First-principles data

Si (elemental silicon), Zr hopping between interstitial positions, singly positive, unpaired electrons: 3 | r²SCAN (remark: If the spin changes on the way, to 1 unpaired electrons, the barrier in r2SCAN could be as low as 2.15 eV; If the spin changes on the way, to 1 unpaired electrons, the barrier in HSE06 could be as low as 2.20 eV) | migration energy E_m for 3D transport: 2.52 eV
corundum aluminium oxide, vacancy-mediated N diffusion on the O sublattice, singly negative | CCSD(T) embedded in RPA+ (remark: At the highest saddle the closed shell isn't the lowest electronic state; this method missed its lab check) | migration energy E_m for 3D transport: 5.35 eV
ordered zinc-blende In0.5Ga0.5As, Sn hopping between interstitial positions, doubly positive | r²SCAN (remark: In r2SCAN a form with the displaced host atom further from the guest, or the host further rearranged, lies up to 0.1 eV below the lowest compact form) | diffusion barrier in the (0 0 1) plane: 0.89 eV
GeO2, C migration by the interstitial mechanism, α-quartz, charge +4 | RPA+ on HSE06's orbitals (remark: r2SCAN's barrier changed by +0.40 eV from the smaller supercell to the larger, so it may not be converged in the cell's size; In r2SCAN a form with the displaced host atom further from the guest, or the host further rearranged, lies up to 0.3 eV below the lowest compact form; r2SCAN's value in the smaller cell, where this and the later corrections are taken, differs from the larger cell's by 0.40 eV; this method missed its lab check) | migration energy E_m for 3D transport: 1.51 eV
CaF2 [Fm-3m], In migration by the interstitial mechanism, fluorite-type, charge +3 | r²SCAN (remark: r2SCAN's barrier changed by -0.52 eV from the smaller supercell to the larger, so it may not be converged in the cell's size; In r2SCAN a form with the displaced host atom further from the guest, or the host further rearranged, lies up to 0.4 eV below the lowest compact form; The lowest form's or the saddle's largest moves, in the smaller cell and then in HSE06, add up to over 0.8 Å, so HSE06's value is less sure) | migration barrier for 3D percolation: 2.23 eV
GaAs (gallium(III) arsenide), Mn hopping between interstitial positions, singly positive, unpaired electrons: 4 | RPA+ on HSE06's orbitals | migration energy E_m for 3D transport: 0.34 eV
zircon-type hafnium orthosilicate, Au hopping between interstitial positions, singly positive | CCSD(T) embedded in RPA+ (remark: this method missed its lab check) | [0 0 1] migration barrier: 0.12 eV
orthorhombic yttrium trifluoride, B hopping between interstitial positions, triply positive | r²SCAN | [0 1 0] migration barrier: 1.24 eV | upper bound on the 3D migration barrier: 1.62 eV
Bi2SeS2 [Immm, No. 71], Bi diffusion via vacancies, ion charge: 3, path: the easiest | r2SCAN+rVV10 on a learned potential's paths | E_m: 0.75 eV
monoclinic hafnium dioxide, Ag hopping between interstitial positions, doubly positive, unpaired electrons: 1 | r²SCAN | migration energy in the (1 0 0) plane: 2.83 eV | upper bound on the 3D migration barrier: 2.97 eV
zinc-blende ZnS, Ta hopping between interstitial positions, net charge +4, unpaired electrons: 1 | RPA+ on r2SCAN's orbitals (remark: In r2SCAN a form with the displaced host atom further from the guest, or the host further rearranged, lies up to 0.2 eV below the lowest compact form; this method missed its lab check) | migration energy E_m for 3D transport: 0.99 eV
SiC, Cu migration by the interstitial mechanism, 4H, charge +1 | HSE (remark: this method missed its lab check) | migration energy E_m for 3D transport: 1.64 eV
InP, S migration by the vacancy mechanism, zinc-blende, on P's site, paired with a vacancy of P, charge 0 | RPA+ on HSE06's orbitals (remark: The program warned of gap_may_close; this method missed its lab check) | migration energy E_m for 3D transport: 2.13 eV
CdTe (cadmium(II) telluride), Sn hopping between interstitial positions, doubly positive | HSE (remark: this method missed its lab check) | migration energy E_m for 3D transport: 0.90 eV
Mo3N2 [R-3m, No. 166], N hopping between interstitial positions, path: the easiest | r2SCAN on a learned potential's paths | E_m: 2.93 eV
bixbyite scandium(III) oxide, F hopping between interstitial positions, singly negative | r²SCAN | migration barrier for 3D percolation: 2.09 eV
BAs [F-43m], Ti migration by the interstitial mechanism, zinc-blende, charge +1, unpaired electrons: 3 | HSE (remark: If the spin changes on the way, to 1 unpaired electrons, the barrier in r2SCAN could be as low as 2.75 eV; If the spin changes on the way, to 1 unpaired electrons, the barrier in HSE06 could be as low as 2.76 eV) | migration barrier for 3D percolation: 3.40 eV
ordered zinc-blende Si0.5Ge0.5, Zr hopping between interstitial positions, net charge 0, unpaired electrons: 2 | RPA+ on r2SCAN's orbitals (remark: r2SCAN's gap at that k-point is only 0.45 eV in one structure, and the RPA is unsure at small gaps) | migration energy E_m for 3D transport: 2.16 eV
ZrO2 [P21/c], Zn migration by the interstitial mechanism, monoclinic, charge 0 | r²SCAN | barrier to migration along, but not necessarily only along, [0 1 0]: 2.67 eV | upper bound on the 3D migration barrier: 2.82 eV
ordered Cd0.2Zn0.8Se [I-4m2, No. 119], Se hopping between interstitial positions, path: the easiest | HSE06 on a learned potential's paths | E_m: 0.34 eV
Y2O3, Ni migration by the interstitial mechanism, bixbyite, charge +2, unpaired electrons: 2 | RPA+ on r2SCAN's orbitals (remark: this method missed its lab check) | migration energy E_m for 3D transport: 1.20 eV
bixbyite indium sesquioxide, B hopping between interstitial positions, triply positive | HSE | migration barrier for 3D percolation: 1.91 eV
MgO, F migration by the interstitial mechanism, rock-salt, charge -1 | HSE (remark: this method missed its lab check) | migration energy E_m for 3D transport: 0.80 eV
bulk 2H-tungsten disulphide, Fe hopping between interstitial positions, net charge 0, unpaired electrons: 2 | CCSD(T) embedded in RPA+ (remark: HSE06's gap at that k-point is only 0.33 eV in one structure, and the RPA is unsure at small gaps; The program warned of gap_may_close; The region's orbitals weren't clearly set apart from the rest in both structures, so the two regions may not be alike; It changes RPA+ by unusually much, and no larger region or basis confirmed that; The program warned of embedding_open_shell_cut, embedding_orbital_count_uncertain and gap_may_close; this method missed its lab check) | diffusion barrier in the (0 0 1) plane: 1.08 eV
ZnO (zinc(II) oxide), Mg hopping between interstitial positions, doubly positive | HSE | migration energy in the (0 0 1) plane: 0.97 eV
hexagonal lanthanum(III) oxide, Au hopping between interstitial positions, singly positive | r²SCAN | migration energy in the (0 0 1) plane: 0.48 eV | upper bound on the 3D migration barrier: 1.49 eV
Ruddlesden–Popper Sr3Ti2O7 [I4/mmm], Sr migration by the interstitial mechanism, charge: 2, path: the easiest | HSE06 on a learned potential's paths | E_m: 1.19 eV
Nb (niobium metal), vacancy-mediated Pt diffusion on the Nb sublattice | r²SCAN | migration barrier for 3D percolation: 1.61 eV | highest transition-state energy among solute hops: 1.61 eV | Q (diffusion): 4.16 eV | vacancy formation energy: 2.82 eV | solute-vacancy binding energy (positive = attractive): 0.28 eV
AlN (aluminium nitride), Ni hopping between interstitial positions, doubly positive, unpaired electrons: 2 | r²SCAN | migration energy in the (0 0 1) plane: 1.84 eV | upper bound on the 3D migration barrier: 2.36 eV
β-gallia, Si hopping between interstitial positions, net charge +4 | r²SCAN (remark: In r2SCAN a form with the displaced host atom further from the guest, or the host further rearranged, lies up to 0.2 eV below the lowest compact form) | [0 0 1] migration barrier: 1.32 eV | upper bound on the migration barrier in the (1 0 0) plane: 2.55 eV | upper bound on the 3D migration barrier: 2.88 eV
Sc4SiSe2S [P2/m], S migration by the vacancy mechanism, path: the easiest | r2SCAN on a learned potential's paths | E_m: 3.01 eV
rhombohedral elemental bismuth [R-3m, No. 166], Bi diffusion via vacancies, path: the easiest | r2SCAN+rVV10 on a learned potential's paths | E_m: 0.10 eV